DFT results

At the DD-PBE0 on HSE06 geometries level, the (Ca_Al + Cl_O) complex in α-aluminum oxide (charge +2, spin 1, about C1 symmetry, nucleus: Ca with 7 O at 2.09 to 2.84 Å and 1 Cl at 2.50 Å, part of the defect, 4.04 Å from the atom with the most spin) (remark: the isotropic part lacks core polarization) shows an isotropic ⁴³Ca hyperfine coupling a of -11.8 MHz and an axial ⁴³Ca hyperfine coupling b (A∥ = a + 2b) of -1.78 MHz.